{"formula": "CdCr2S4", "sg": "#141", "case": "aluminum at the cadmium position (Al_Cd), 1 in 4", "xc": "PET-OMat-S (machine-learned potential)", "substitution energy [eV]": -0.83}
{"formula": "Ga2Ti2O7", "sg": "#14", "case": "cadmium at the gallium position (Cd_Ga), 1 in 8", "xc": "MACE-MPA-0 (machine-learned potential)", "substitution energy [eV]": 2.50}
{"formula": "CdSiP2", "sg": "I-42d", "case": "Te substituting for P, 1 in 16", "xc": "MACE-MPA-0 (machine-learned potential)", "substitution energy [eV]": 0.55}
{"formula": "MgScAu2Si2", "sg": "#38", "case": "tin at the silicon position (Sn_Si), 1 in 8", "xc": "LDA", "remark": "doubtful: it includes the strain energy of another functional's geometry", "substitution energy [eV]": 0.64}
{"formula": "NbPd2Al3", "sg": "#123", "case": "manganese at the niobium position (Mn_Nb), 1 in 4", "xc": "MACE-MPA-0 (machine-learned potential)", "substitution energy [eV]": 0.47}
{"formula": "stannite Cu2HgGeS4", "sg": "#121", "case": "bismuth at the copper position (Bi_Cu), 1 in 8", "xc": "TM", "remark": "doubtful: it includes the strain energy of another functional's geometry", "substitution energy [eV]": 2.74}
{"formula": "ZrV2", "sg": "#194", "case": "molybdenum at the vanadium position (Mo_V) (site 2 of 2), 1 in 24", "xc": "SOGGA", "remark": "doubtful: it includes the strain energy of another functional's geometry", "substitution energy [eV]": -0.48}
{"formula": "Cu2HgSnTe4", "sg": "I-42m", "case": "Cl substituting for Te, 1 in 16", "xc": "r2SCAN+D3(BJ)", "substitution energy [eV]": -0.35}
{"formula": "ZrRuRhGa", "sg": "#216", "case": "tungsten at the zirconium position (W_Zr), 1 in 8", "xc": "MACE-MPA-0 (machine-learned potential)", "substitution energy [eV]": 1.66}
{"formula": "rhombohedral double perovskite TaBiBa2O6", "case": "substitutional iridium on the bismuth site, 1 in 4", "xc": "optB88-vdW", "remark": "doubtful: it includes the strain energy of another functional's geometry", "substitution energy [eV]": 2.27}
{"formula": "CdInSbTe", "sg": "#160", "case": "bismuth at the antimony position (Bi_Sb), 1 in 7", "xc": "r2SCAN", "substitution energy [eV]": 0.38}
{"formula": "In5Ga3Se8", "sg": "#6", "case": "antimony at the selenium position (Sb_Se) (site 8 of 8), 1 in 16", "xc": "r2SCAN+D3(BJ)", "substitution energy [eV]": 2.35}
{"formula": "Ru2RhCoAl4", "sg": "R3m", "case": "Ni substituting for Ru (8-fold site), 1 in 8", "xc": "HSE06", "substitution energy [eV]": -0.02}
{"formula": "SnSb2Te4", "sg": "#166", "case": "cadmium at the tin position (Cd_Sn), 1 in 4", "xc": "r2SCAN", "remark": "doubtful: it includes the strain energy of another functional's geometry", "substitution energy [eV]": -0.23}
{"formula": "Ti2VCN2", "sg": "I4/mmm", "case": "Ni substituting for V, 1 in 5", "xc": "PBEsol", "substitution energy [eV]": 3.43}
{"formula": "FeCr2Te4", "sg": "#12", "case": "bismuth at the tellurium position (Bi_Te) (5-fold site), 1 in 16", "xc": "HSE06", "remark": "doubtful: it includes the strain energy of another functional's geometry", "substitution energy [eV]": 0.18}
{"formula": "Li2CeN2", "sg": "#164", "case": "oxygen at the nitrogen position (O_N), 1 in 12", "xc": "MACE-MPA-0 (machine-learned potential)", "substitution energy [eV]": -3.38}
{"formula": "CoNiAs", "sg": "#216", "case": "palladium at the cobalt position (Pd_Co), 1 in 8", "xc": "OFR2", "remark": "doubtful: it includes the strain energy of another functional's geometry", "substitution energy [eV]": 0.12}
{"formula": "Ba2BiI", "sg": "#166", "case": "calcium at the barium position (Ca_Ba), 1 in 14", "xc": "LDA", "remark": "doubtful: it includes the strain energy of another functional's geometry", "substitution energy [eV]": 0.44}
{"formula": "RuPdP", "sg": "#216", "case": "gold at the palladium position (Au_Pd), 1 in 8", "xc": "r2SCAN", "substitution energy [eV]": 1.41}
{"formula": "InAlTe3", "sg": "R3m", "case": "Ga substituting for Al, 1 in 7", "xc": "HSE06", "remark": "doubtful: it includes the strain energy of another functional's geometry", "substitution energy [eV]": -0.61}
{"formula": "open-framework Si (Si24)", "sg": "#63", "case": "sodium substitutional (Na_Si) (site 2 of 3), 1 in 36", "xc": "PBEsol", "substitution energy [eV]": 2.64}
{"formula": "HfNb2C3", "sg": "P-3m1", "case": "Ta substituting for Nb, 1 in 8", "xc": "PBEsol", "substitution energy [eV]": -0.16}
{"formula": "Sc3In2Te6", "sg": "C2/m", "case": "Cd substituting for In, 1 in 6", "xc": "PBEsol", "substitution energy [eV]": 0.20}